Simulation summary

r2SCAN gives a Si dangling bond (backed by three O) with added NH2 near the interface of SiO2 on the polar faces of 4H-SiC (4.6 Å inside the amorphous SiO₂ layer from interface 1, which it forms with the Si face ((0001)) of 4H-SiC) (remark: one site in one model; shallow levels aren't counted; a lower structure may be missing) a lowest-energy charge state throughout the 4H-SiC gap of 0.00 e.